Calculated properties

formula, space group, case, method, surface energy [J m⁻²]
monoclinic strontium tellurate (SrTeO4), P2/c, "(010)-oriented surface, 18.1 Å thick film", r²SCAN+rVV10, 0.62